DFT results

| compound | symmetry | case | functional | result |
|---|---|---|---|---|
| Zr6C3O2 | C2/m | (110) surface, 9.4 Å film | BEEF-vdW | near-Fermi-level density of states (DOS, window half-width ≈ 0.2 eV) 0.554 states/eV per atom |
| BaPt2Zn2 | I4/mmm | (100) surface, 10.8 Å film | HSE12s | calculated energy gap 0.00 eV |
| ordered Ba0.5Ca0.5Te2(100) surface | P4/nbm, tetragonal | film thickness 3.4 Å | HSE06 | average nearest-neighbor distance 2.976 angstrom; z_max − z_min of the slab's atomic positions 1.752 angstrom; shortest nearest-neighbor distance 2.789 angstrom |
| Pd3Au2In3 intermetallic | P63/mcm, hexagonal | - | r2SCAN | near-Fermi-level density of states (DOS, window half-width ≈ 0.4 eV) 0.410 states/eV per atom |